DFT results

Task: estimate the GGA-PBEsol result for ordered Mg0.4Zn0.6O in Imm2, No. 44 (uniaxial strain ∥ [100]: -1.5%).
Answer: effective mass of electrons 0.24 m0

Task: estimate the PBE+D3(BJ) result for Li7AgO4 in P-43m, No. 215 (same cell size and shape as NaLi7O4).
Answer: effective mass of electrons 0.56 m0

Task: estimate the rev-vdW-DF2 result for Hf2SnGeO8 in Cmmm, No. 65 ((010)-plane biaxial strain: -0.75%).
Answer: effective mass of electrons 0.36 m0

Q: What does AM05 give for KYTi2O6 in P4/mmm (at 6 GPa)?
A: The effective mass of electrons is 0.54 m0.

Q: What does mBJ give for GeHf5N8 in I-4, No. 82?
A: The effective mass of electrons is 0.87 m0.

Q: What does GGA-PBEsol give for K3ClI2 in P-3m1, No. 164?
A: The effective mass of electrons is 0.36 m0.

Q: What does PBE+rVV10L give for ordered Cd0.5Zn0.5Te in R3m, No. 160 ((0001) plane strained biaxially by +2%, remaining dimensions unchanged)?
A: The effective mass of electrons is 0.05 m0.

Task: estimate the GGA-PBE result for BaCaTi2O6 in Amm2, No. 38 ((001)-plane biaxial strain: -1.5%).
Answer: effective mass of electrons 0.77 m0

Q: What does vdW-DF2 give for Lu2TaNbO8 in P2, No. 3?
A: The effective mass of electrons is 4.26 m0.

Q: What does GGA-PBEsol give for Sr6GaN5 in P63/mcm, No. 193 (remark: doubtful: the gap is so narrow that the bands may be inverted)?
A: The effective mass of electrons is 0.29 m0.

Q: What does GGA-PBE give for SnSiO4 in P-421m (-0.75% biaxial strain in the (001) plane)?
A: The effective mass of electrons is 0.26 m0.

Q: What does PBEsol+D3 give for BaB2S4 in Cc (+2.4% biaxial strain in the (100) plane, other dimensions held) (remark: doubtful: the k-points may have missed a band edge, or a crossing of bands)?
A: The effective mass of electrons is 1.26 m0.

Task: estimate the GGA-PBEsol result for Zn10SSe8Te in Cm, No. 8 ((001)-plane biaxial strain: -3%).
Answer: effective mass of electrons 0.10 m0

Q: What does GGA-PBEsol give for BaPbSn2O6 in P4/mmm?
A: The effective mass of electrons is 0.22 m0.

Q: What does PBE+D3(BJ) give for Ga4Al4P7As in P3m1, No. 156 (uniaxial strain ∥ [0001]: +0.5%)?
A: The effective mass of electrons is 0.31 m0.

Task: estimate the r2SCAN meta-GGA result for Sc2GaAlS6 in Cm, No. 8.
Answer: effective mass of electrons 0.43 m0

Q: What does GGA-PBE give for LaScAl2O6 in P4/mmm, No. 123 (same cell size and shape as LaYAl2O6)?
A: The effective mass of electrons is 0.85 m0.

Q: What does GLLB-SC give for LiBr in P63/mmc?
A: The effective mass of electrons is 0.38 m0.

Q: What does GGA-PBE give for Ta2O5 in Pmmn (+3% uniaxial strain along [001], other dimensions held)?
A: The effective mass of electrons is 0.53 m0.

Task: estimate the mBJ result for InBNP in P-6m2.
Answer: effective mass of electrons 0.36 m0

Task: estimate the GGA-PBEsol result for ordered In0.25Al0.75P in Pm, No. 6 (under 0.5 GPa pressure) (remark: doubtful).
Answer: effective mass of electrons 0.31 m0

Task: estimate the GGA-PBEsol result for ordered AlP0.5As0.5 in R3m, No. 160.
Answer: effective mass of electrons 0.32 m0

Task: estimate the GGA-PBE result for ordered Ge0.5Si0.5O2 in C2221, No. 20.
Answer: effective mass of electrons 0.63 m0

Task: estimate the rSCAN result for InSc5N6 in Cm, No. 8.
Answer: effective mass of electrons 0.56 m0